{"compound": "Mo(110) with half a monolayer of O adsorbed at three-fold hollows in a (2×1) pattern", "system": "surface Mo atom (bonded to H, 2 O and 10 Mo; 1.1 Å below the adsorbate-free surface's top heavy atom) beside reacted SiH3(NiPr2) (split into C6H16NSi (on O) and H (on Mo)), coverage 0.89 per nm²", "method": "RPBE ΔSCF on r2SCAN+rVV10 geometries", "remark": "its lab check passed, but had no case like this; other products may be lower", "BE(Mo 3d5/2) relative to the Fermi edge with single-line experimental calibration [eV]": 228.14, "ΔEB(Mo 3d5/2) relative to the substrate line [eV]": 0.24}